Simulation summary

crystal, space group, system, theory, remark, result
MnPt2Se6, C2/m, "sheet, 2 layers", HLE16, -, largest spin moment on one atom 4.035 μB
Ca2Zn3GaGe4, C222, "Si substituting for Ge (site 1 of 3), 1 in 12", SG4, -, density of states within about 0.4 eV of the Fermi level 0.238 states/eV per atom
tetragonal CaMg4Pd2, "P4_2/mnm, no. 136", "(001)-oriented surface, 4.4 Å film", SCAN+rVV10, doubtful: it includes the strain energy of another functional's geometry, surface energy 1.04 J/m²
thortveitite-type calcium pyroarsenate, "C2/m, no. 12", "(110)-oriented surface, 5.5 Å film", r2SCAN, "doubtful: the cells may differ in a second way, such as a distortion that only some of them made, so their differences needn't come from the stated change", calculated band gap 4.39 eV
hexagonal CaVB4, "P6/mmm, no. 191", "neutral vacancy on the B sublattice, 24-atom cell", HSE06, -, density of states within about 0.4 eV of the Fermi level 0.244 states/eV per atom
tetragonal SrCa2Al, "P4mm, no. 99", -, HSE06, doubtful: it includes the strain energy of another functional's geometry, energy of formation -0.07 eV per atom
tetragonal RhPdZnAl, "P4mm, no. 99", -, BLYP, -, density of states within about 0.2 eV of the Fermi level 0.325 states/eV per atom; mean Fermi velocity 5.821 10⁵ m/s
CsLi2Sb, Pmmn, "(100) surface, 19.1 Å film", HISS+SOC, -, ionization potential 3.70 eV
Co2ZrSi2, I4/mmm, "Zn substituting for Zr, 1 in 5", AM05, -, density of states within about 0.4 eV of the Fermi level 0.564 states/eV per atom
YFe4As2, P42/mnm, "(100) surface, 7.1 Å film", HSE06, -, calculated band gap 0.00 eV
Ru3Co5Ni2, Cm, -, PBEsol, -, density of states within about 0.4 eV of the Fermi level 1.286 states/eV per atom; spin polarisation near the Fermi level -13.24 %; largest spin moment on one atom 1.539 μB
BaAgSb, -, "(100) film, about 7 Å thick (on the ordered crystal's own axes), with Li for the outermost Ag", PBEsol, -, work function 3.16 eV
orthorhombic Zr4InN2, "Cmcm, no. 63", "neutral vacancy on the N sublattice, 28-atom cell", HSE12s, -, density of states within about 0.4 eV of the Fermi level 0.383 states/eV per atom
LiLuTe2, P-3m1, "(11-20) surface, 8.4 Å film", r2SCAN, -, electron affinity 3.48 eV
orthorhombic Sc4AlInN6, "Cmmm, no. 65", -, HSE06, -, shear modulus (Hill average) 155.5 GPa; Young's modulus (Hill average) 375.9 GPa; Poisson's ratio (Hill average) 0.209; longitudinal speed of sound in a polycrystal 9.133 km/s; transverse speed of sound in a polycrystal 5.540 km/s; elastic Debye temperature 817.5 K
Rb4AlIn3Bi4H4, P3m1, -, PBEsol, -, volume 29.5 Å³ per atom
tetragonal MoCoNi2Si5, "I-4m2, no. 119", "Ti atom occupying a Mo lattice site, 1 in 5", MS-B86bl, -, density of states within about 0.4 eV of the Fermi level 0.388 states/eV per atom
ZrTiO4, P-421m, "(100) surface, 7.1 Å film", LDA+U, -, electron affinity 4.76 eV
hexagonal NbPdGe, "P-62m, no. 189", "neutral interstitial H atom, 27-atom cell", MGGAC, -, density of states within about 0.4 eV of the Fermi level 0.634 states/eV per atom
tetragonal KCO, "I4/mmm, no. 139", -, HSE12, -, calculated band gap 3.86 eV
tetragonal IrCo5Ni, "I4mm, no. 107", "In atom occupying an Ir lattice site, 1 in 5", MACE-MPA-0 (machine-learned potential), -, substitution energy 0.13 eV
monoclinic Pd3Nb6S16Br2, "Cm, no. 8", close pair, HSE06+D3(BJ), -, density of states within about 0.4 eV of the Fermi level 0.167 states/eV per atom
cubic YRhCd4, "F-43m, no. 216", -, LDA, doubtful: the gap is so narrow that the bands may be crossed or inverted, calculated band gap 0.11 eV
LaNiSi2, R-3m, "(11-20) surface, 5.9 Å film", AM05, doubtful, density of states within about 0.2 eV of the Fermi level 0.531 states/eV per atom
cubic Co2FeSi, "Fm-3m, no. 225", "Cd atom occupying a Co lattice site, 1 in 16", PBEsol, -, density of states within about 0.4 eV of the Fermi level 1.028 states/eV per atom; spin polarisation near the Fermi level -64.13 %; net spin moment of the cell 40.31 μB; largest spin moment on one atom 2.711 μB
hexagonal W3Se2Te4, "P-6m2, no. 187", -, DD-PBE0, -, calculated widest gap near the Fermi level 0.598 eV; calculated gap between filled and empty levels 0.598 eV
rhombohedral palladium(II) selenide, "R3m, no. 160", "(11-20)-oriented surface, 15.9 Å film", PBEsol, -, work function 5.12 eV
Mn2FeCo, I-4m2, "neutral Mn vacancy (site 2 of 2), 32-atom cell", PBEsol, doubtful, mean outward shift of the defect site's first shell of neighbours -0.034 Å; largest shift of a host atom 0.060 Å
tetragonal YbGdCu4, "I-4m2, no. 119", -, PBEsol+SOC, 4f moments left out, "density of states within about 0.4 eV of the Fermi level 0.935 states/eV per atom; largest spin moment on one atom 6.768 μB; largest orbital moment on one atom, in size 0.084 μB"
monoclinic Zr2FePtSbAs, "Cc, no. 9", -, PBEsol, doubtful, mean electron mass 1.72 electron masses
hexagonal Ca3PdIn3Ge2, "P-62m, no. 189", -, r2SCAN, -, calculated band gap 0.00 eV
orthorhombic CsYbCoS3, "Cmcm, no. 63", -, PBEsol, doubtful, lattice constant a 3.875 Å; lattice constant b 14.45 Å; lattice constant c 10.71 Å